Calculated properties

ωB97X-D3(BJ) predicts that the product complex of the gas-phase ligand exchange Ni(dmap)2 + Si2H6 → NiH(dmap) + CH3N(CH3)CH2CH(CH3)OSiH2SiH3 (singlet; dmap: 1-dimethylamino-2-propoxide) has a nickel–nitrogen distance for the bond that the reaction cleaves of 1.98 Å, a bond order (Mayer) of the Ni–N bond broken on going from reactants to products of 0.44, a silicon–hydrogen distance for the bond that the reaction cleaves of 3.40 Å, a bond order (Mayer) of the Si–H bond broken on going from reactants to products of 0.00, a Ni–H distance (bond formed in the reaction) of 1.49 Å and a Mayer bond order of the Ni–H bond formed in the reaction of 0.97.